DFT results

formula	space group	system	method	remark	formation energy [eV]
KMnCl3	P-1	neutral Mn vacancy, 30-atom cell, from the pure elements	r2SCAN	-	4.51
Pt5Ag3	Cm	neutral Pt vacancy (site 3 of 3), 32-atom cell, Pt-rich	HSE06	doubtful: it includes the strain energy of another functional's geometry	1.52
Ti3Ir2Pd	P4/mmm	neutral iridium vacancy (V_Ir), 24-atom cell, μi = μi(pure element)	PET-OMAD-S (machine-learned potential)	-	2.81
La2WO6	P21/c	neutral oxygen vacancy (V_O) (site 1 of 3), 36-atom cell, μi = μi(pure element)	r2SCAN	-	5.76
HfZrCS	P-6m2	neutral C interstitial, 32-atom cell, from the pure elements	MACE-MPA-0 (machine-learned potential)	-	2.37
Hf6PtBi	Pm-3	neutral Bi-on-Hf antisite, 32-atom cell, from the pure elements	r2SCAN	-	0.97
InGa3AlN5	R3m	neutral indium-on-gallium antisite (In_Ga) (site 3 of 3), 40-atom cell, μi = μi(pure element)	WC	doubtful: it includes the strain energy of another functional's geometry	1.55
Ti2PdSi2	P4/mbm	neutral Ti vacancy, 30-atom cell, from the pure elements	r2SCAN	-	2.70
CaPt4Ag	F-43m	neutral interstitial hydrogen atom (H_i), 24-atom cell, μi = μi(pure element)	PBEsol	-	0.16
MgCu2SiS2Se2	C2	neutral magnesium self-interstitial (Mg_i), 32-atom cell, μi = μi(pure element)	WC	doubtful: it includes the strain energy of another functional's geometry	0.73
NbAu2Zn3	P4/mmm	neutral N interstitial, 24-atom cell, from the pure elements	r2SCAN-L	doubtful: it includes the strain energy of another functional's geometry	-0.43
FeZnSnO4	Imma	neutral interstitial argon atom (Ar_i), 28-atom cell, μi = μi(pure element)	r2SCAN+rVV10	doubtful: it includes the strain energy of another functional's geometry	6.10
Mg2Al2Se3Te2	P-3m1	neutral magnesium-on-aluminum antisite (Mg_Al), 63-atom cell, μi = μi(pure element)	vdW-DF2	doubtful: it includes the strain energy of another functional's geometry	0.32
LaPdGeP	P4/nmm	neutral phosphorus vacancy (V_P), 32-atom cell, μi = μi(pure element)	BLYP	doubtful: it includes the strain energy of another functional's geometry	1.02
MgZn7SSe7	Cm	neutral interstitial copper atom (Cu_i), 32-atom cell, μi = μi(pure element)	MACE-MPA-0+D3(BJ) (machine-learned potential)	-	1.53
HfRh2Zn	Fm-3m	neutral zinc vacancy (V_Zn), 32-atom cell, μi = μi(pure element)	GAM	doubtful: it includes the strain energy of another functional's geometry	3.21